Within r2SCAN+SOC, Cs4Au3Ag (Pmm2) (remark: doubtful: it includes the strain energy of another functional's geometry) is found to have a ΔE_f of -0.24 eV per atom.
As measured, In2Te (orthorhombic, Pnnm) has a formation enthalpy of -0.276 eV/atom (298 K). Within hybrid DFT (HSE06), In2Te (P-3m1) (remark: doubtful: it includes the strain energy of another functional's geometry) is found to have a ΔE_f of -0.24 eV per atom.
MgBeZn2O4 (I-42m) was studied in MS0 (remark: doubtful: it includes the strain energy of another functional's geometry), where its ΔE_f equals -2.15 eV per atom.
Within r2SCAN+rVV10, AgInI4 (I-4) (remark: doubtful: it includes the strain energy of another functional's geometry) is found to have a ΔE_f of -0.74 eV per atom.
Within hybrid DFT (HSE06), PbGaAlTe4 (P4/nbm) is found to have a ΔE_f of -0.49 eV per atom.
Within DFT-PBEsol, Rb3KSe2 (P-4m2) is found to have a ΔE_f of -1.06 eV per atom.
Au2GeSe2Te (Imm2) was studied in DFT-PBEsol, where its ΔE_f equals 0.00 eV per atom.
Within DFT (LDA), Ga2AlP2As (Imm2) (remark: doubtful: it includes the strain energy of another functional's geometry) is found to have a ΔE_f of -0.42 eV per atom.